At the rMS-RPBEl level, MgIr3 (I4/mmm) shows a density of states N(E) averaged over approximately EF ± 0.4 eV of 0.672 states/eV per atom.
According to HISS, the Cu_Nb⁰ defect (next to 1 Cu and 13 Nb) in Nb3Cu (P4/nmm) (periodic cell with 32 atoms) has a density of states N(E) averaged over approximately EF ± 0.4 eV of 0.626 states/eV per atom.